Computed values

When tetragonal AuNbZrHf in P4mm is calculated with r2SCAN, the field gradient Vzz (Au) is -27.7 ×10²¹ V/m², the field gradient's asymmetry (Au) is 0.00, the quadrupole coupling size (Au) is 366 MHz and the highest NQR line (Au) is 183 MHz.

When monoclinic IrCaF₆ in C2/m is calculated with r2SCAN, the field gradient Vzz (Ir) is -46.6 ×10²¹ V/m² and the field gradient's asymmetry (Ir) is 0.01.

When LaGd2Mg3Ir2Pt in Amm2 is calculated with r2SCAN, the field gradient Vzz (Ir) is 16.7 ×10²¹ V/m², the field gradient's asymmetry (Ir) is 0.68, the quadrupole coupling size (Ir) is 330 MHz and the highest NQR line (Ir) is 177 MHz.

When monoclinic AgIr₂Ca₈ in Cm is calculated with r2SCAN, the field gradient Vzz (Ir) is -8.10 ×10²¹ V/m², the field gradient's asymmetry (Ir) is 0.17, the quadrupole coupling size (Ir) is 160 MHz and the highest NQR line (Ir) is 80.3 MHz.